TaRu(101) [P4/mmm]/TiB$_{2}$(10$\bar{1}$2) [P6/mmm] junction
functional: r2SCAN+rVV10
work of interfacial separation: 4.51 J/m2
d$_{min}$ (film–substrate): 2.10 Å
interfacial contact potential: -0.465 eV

PbTe(110) [Fm$\bar{3}$m]/Si(100) [Fd$\bar{3}$m], lattice match 4
functional: r2SCAN+rVV10 with HSE06 band edges
barrier height for holes going from PbTe to Si: -0.154 eV
barrier height for electrons going from Si to PbTe: -0.884 eV

Al(111) [Fm$\bar{3}$m]/ScNiSb(110) [F$\bar{4}$3m] junction
functional: r2SCAN+rVV10
remark: this method failed a lab check: work of separation
work of interfacial separation: 1.86 J/m2

P4/nmm ZrS(001) on P4/mbm Nb3B2(100)
functional: r2SCAN+rVV10
work of interfacial separation: 2.13 J/m2
d$_{min}$ (film–substrate): 2.45 Å
interfacial contact potential: -0.621 eV

NiSi/InGaP$_{2}$(001) contact
functional: DFT (r2SCAN)
specific interface energy γ$_{i}$: 1.15 J/m2

AgCd$_{2}$GaS$_{4}$(100) [Pmn2$_{1}$]/CaAgAs(10$\bar{1}$0) [P$\bar{6}$2m]
functional: r2SCAN+rVV10 with HSE06 band edges
barrier height for holes going from AgCd$_{2}$GaS$_{4}$ to CaAgAs: -1.53 eV

YF$_{3}$(010) [Pnma]/InGaSb$_{2}$(100) [P$\bar{4}$m2] [zincblende (110)]
functional: r2SCAN+rVV10 with HSE06 band edges
barrier height for holes going from YF$_{3}$ to InGaSb$_{2}$: -6.45 eV
barrier height for electrons going from InGaSb$_{2}$ to YF$_{3}$: 3.75 eV

P21/m HfSe3(001) on I-42d ZnSiAs2(100)
functional: r2SCAN+rVV10
work of interfacial separation: 0.191 J/m2
d$_{min}$ (film–substrate): 2.44 Å
interface dipole (ID): -0.167 eV